Computed values

[r2SCAN] ScMoO2 in R-3m: atomic volume = 13 A^3/atom
[r2SCAN] HfPt2Cu in Pmmn: atomic volume = 15 A^3/atom
[BEEF-vdW] Os2B3 in P63/mmc: atomic volume = 10 A^3/atom
[r2SCAN] GaRuCaSr in Pm: atomic volume = 31 A^3/atom